surface reaction MoOCl₃(ads) + Al(ads) → MoOCl₂(ads) + AlCl(ads) on Mo(110) by optB88-vdW//rev-vdW-DF2 (remark: this method puts whole depositions too far uphill) → ΔE of reaction with adsorbates at infinite separation -0.09 eV
gas-phase dissociative ionization e⁻ + AlMe2(SH) → AlMe(SH) + CH3⁺ + 2 e⁻ by ωB97M-V//ωB97X-D3(BJ) (remark: not checked against measurements) → thermodynamic threshold energy at 0 K 13.35 eV
O vacancy with 2 added H atoms near the amorphous HfO₂/amorphous In₂O₃ interface, 2.4 Å from interface 1 on the amorphous In₂O₃ side by HSE06 hybrid DFT (remark: one site in one model; a lower structure may be missing; the passivant doesn't stay bonded at the defect; a nearby site is lower; a lower state of another sort isn't counted; not checked against measurements) → total energy gain from adding 2 free H atoms, with the Fermi level at the top of the valence band of amorphous In₂O₃ 9.55 eV, binding energy of 2 H relative to free atoms (positive = bound), with the Fermi level at midgap of amorphous In₂O₃ 7.51 eV, Eb relative to 2 free H atoms (positive if bound), EF at the CBM of a-In₂O₃ 5.47 eV
the gas-phase reaction Cd(OiPr)2 → CdH(OiPr) + Me2CO by ωB97M-V//PBE0-D3(BJ) (remark: not checked against measurements) → reaction enthalpy at 298 K 36.5 kJ/mol, Gibbs energy change on reaction at 298 K and 1 bar -17 kJ/mol, Gibbs energy change on reaction at 500 K and 1 bar -56 kJ/mol, Gibbs energy change on reaction at 700 K and 1 bar -95 kJ/mol
aqueous oxidation of the Si-Si bond of Si(OH)-Si at a corner of a ten-atom cage cut from silicon and capped with H, as on a (111) face (a cluster model of silicon) by peracetic acid, 3 additional explicit water molecules, 1 M etchant, stepwise oxidation by ωB97M-V/C-PCM//B3LYP-D4 (remark: this method missed its lab check) → Gibbs free energy of activation ΔG‡ at 25 °C for the greatest climb from the reactants or any previously reached minimum 96.1 kJ/mol, log10 of the Eyring rate constant per bond (s⁻¹) at 25 °C and 1 M etchant -4.0
Ru(0001) with one fcc-bound H atom per top-layer Ru atom, N atom (bonded to 2 H and N, and to Ru of the surface) of intact adsorbed N2H4, coverage 0.99 × 10¹⁴ cm⁻² by PBEsol ΔSCF on r2SCAN+rVV10 geometries → Fermi-referenced N 1s XPS binding energy calibrated to a single measured peak 400.40 eV
single molybdenum adatom on the chlorine-terminated (111) surface of silicon (one chlorine atom per top-layer atom) by transition-state theory on rev-vdW-DF2 with r2SCAN+rVV10's prefactor (remark: the same calculation in r2SCAN+rVV10 missed its lab check on barriers; it has partly or wholly broken a bond of the surface; assumes that the spin changes freely along the path) → k_hop per path along the easiest direction (T = 25 °C) 6.6e-06 s⁻¹, k_hop per path along the easiest direction (T = 100 °C) 0.029 s⁻¹, k_hop per path along the easiest direction (T = 250 °C) 410 s⁻¹, k_hop per path along the easiest direction (T = 400 °C) 82000 s⁻¹
a-InGaZnO₄ (cooling rate 3 K/ps), O atom (bonded to 3 Ga; to 2 Ga and 1 Zn without the defect; 1.46 Å from the defect) at an O vacancy (charge +2; the missing O was bonded to 3 Ga; nearest metals Ga at 1.7 Å, Ga at 2.1 Å, Ga at 2.7 Å, Ga at 2.7 Å and In at 3.3 Å) by LAK on r2SCAN geometries (remark: such values missed their lab check; a learned potential made the glass; includes a lasting rearrangement of the glass) → oxygen-17 quadrupolar coupling C_Q 4.89 MHz
oxygen-vacancy–hydrogen complex near the interface of an amorphous Al₂O₃ film on amorphous InGaZnO₄, 2.5 Å from interface 2 on the amorphous InGaZnO₄ side by r2SCAN meta-GGA (remark: one site in one model; one charge is only metastable; the glass itself may hold the carrier; the passivant doesn't stay bonded at the defect; includes a wider rearrangement of the stack; its depth differs with its charge; the same calculation in HSE06 missed its lab check) → E(+3/+1) − EV, with EV of amorphous InGaZnO₄ 1.87 eV
S substituting for Si at the (113) twin boundary in C54 TiSi2, one solute atom per 0.72 nm², with a the shortest axis and c the longest by RPBE (remark: not checked against measurements) → energy of the solute at its most stable segregation site minus that on a substitutional site in bulk TiSi₂ -0.32 eV
gas-phase reaction Ta(NEt2)5 + HF → TaF(NEt2)4 + HNEt2 by ωB97M-V//PBE0-D3(BJ) (remark: not checked against measurements) → reaction enthalpy at 298 K -122.6 kJ/mol, Gibbs energy change on reaction at 298 K and 1 bar -143 kJ/mol, Gibbs energy change on reaction at 500 K and 1 bar -156 kJ/mol, Gibbs energy change on reaction at 700 K and 1 bar -168 kJ/mol
zinc-blende InP [F-43m], Re on In's site by G₀W₀@r2SCAN + r2SCAN+rVV10 relaxation energies (remark: spin-orbit coupling matters here, and is left out; less sure for a partly filled d or f shell; not converged with the cell's size; not checked against measurements) → (+1/0) defect level above the top of the valence band 0.63 eV
silanol-terminated SiO₂ (α-cristobalite, (101) face) with 4.9 single ≡Si–OH sites per nm², C atom (in a molecule with no bond to the surface; bonded to 2 O and C) of intact adsorbed tBuCOOH, coverage 0.61 × 10¹⁴ cm⁻² by HSE06 ΔSCF on r2SCAN+rVV10 geometries (remark: its lab check passed, but had no case like this) → C 1s core ionization energy (relative to the vacuum level of the surface with no adsorbate, calibrated using one experimental peak) 294.99 eV
gaseous Ge(SiCl3)Cl3, name: trichloro(trichlorosilyl)germane by ωB97M-V//ωB97X-D3(BJ) (remark: not checked against measurements) → adiabatic ionization potential 9.96 eV, electron affinity at the fixed neutral geometry 0.32 eV, adiabatic electron affinity 1.85 eV, anion vertical detachment energy 3.70 eV
monoclinic hafnia [P2₁/c, No. 14], yttrium-hydrogen pair (Y(Hf)–Hᵢ), charge state 0, C1 symmetry by HSE06 at r2SCAN's lattice → bond length r(H–O) in the defect centre 0.973 Å, H···A distance (A = nearest acceptor faced by the defect H, here O) 1.891 Å
AlN in the flat-layer P6_3/mmc-type hexagonal structure (planarity imposed), with Ca on 12.5% and Hf on 12.5% of cation sites, unstressed, disorder represented by a single Al₃₆Ca₆Hf₆N₄₈ quasirandom cell by r2SCAN+rVV10 → average QTAIM atomic charge of Al 2.51 e, average QTAIM atomic charge of Hf 2.35 e, average QTAIM atomic charge of Ca 1.40 e, average QTAIM atomic charge of N -2.35 e
CH2CHNH adsorbed on Al/Ni-terminated NiAl(110) by RPBE//rev-vdW-DF2 (remark: the same calculation in rev-vdW-DF2 missed its lab check) → formation energy (gas-phase references: CH₄, NH₃, H₂) 3.31 eV
an isolated pair of neutral Ni and Ru atoms, lowest electronic state found by scalar-relativistic r2SCAN → energy spacing of the two most stable electronic configurations identified at an interatomic distance of 1.6 Å 0.35 eV, energy spacing of the two most stable electronic configurations identified at an interatomic distance of 1.8 Å 0.58 eV, energy spacing of the two most stable electronic configurations identified at an interatomic distance of 2 Å 0.48 eV
bare Ge(100) with tilted surface dimers in a p(2×2) arrangement, etch step (*Ge)2(*GeCl)GeCl → (*Ge)2GeCl2 + *Ge (Cl moving from its neighbour; once the site has reacted with 1 Cl2), in-plane supercell area: 1.28 nm2 by r2SCAN+rVV10 → zero-point energy correction to the barrier height -0.02 eV
hydrogenated amorphous silicon carbonitride (a-SiCN:H, 39 at.% H, Si₃₆N₂₂C₂₈H₅₄ cell), reaction Si-C + NH3 → Si-NH2 + H-C of one molecule with one Si-C bond, avg. over 3 typical bond sites by rev-vdW-DF2 on r2SCAN+rVV10 geometries (remark: the same calculation in r2SCAN+rVV10 missed its lab check on reaction energies; the glass is a bond-switching model) → overall reaction energy from the free gas molecule and guest-free glass to the product (negative if downhill) 1.53 eV
gas-phase dissociative electron attachment e⁻ + CoCp → Co⁻ + Cp by r2SCAN-D4//ωB97X-D3(BJ) (remark: not checked against measurements) → thermodynamic threshold energy at 0 K 1.96 eV
amorphous In-Ga-Zn oxide (In:Ga:Zn = 4:2:3), Ga atom (bonded to 4 O; 3.92 Å from the defect) at an O vacancy holding two H (charge +2; as one H on metal and a hydroxyl; the missing O was bonded to 3 In and 1 Zn; nearest metals In at 2.0 Å, Zn at 2.1 Å, In at 2.3 Å, In at 2.7 Å and Ga at 3.1 Å) by r2SCAN meta-GGA (remark: such values missed their lab check; a learned potential made the glass) → C_Q(⁷¹Ga) 19.7 MHz, asymmetry ηQ of the quadrupole coupling tensor 0.88
a-In-Zn-O (In:Zn = 1:5) containing an H_i defect, Zn–H–Zn bridge in charge state -1, bonds of 1.63 and 1.64 Å, min. H···O separation 2.41 Å by r2SCAN meta-GGA (remark: a learned potential made the glass; this method's wavenumbers just missed their lab check) → ω_max of H (harmonic) 1625 cm^-1, QB(H) -0.40 e
single Ru adatom on Cu(111) with Pd in a quarter of its top layer by DFT (PBEsol) (remark: not checked against measurements; the added element's arrangement is assumed) → adatom migration barrier for hopping in the most favorable direction 0.248 eV